Simulation summary

HISS+SOC gives a (110)-oriented Au1 Zr3 surface (#123) (4.5 Å film) a density of states within about 0.2 eV of the Fermi level of 0.791 states/eV per atom.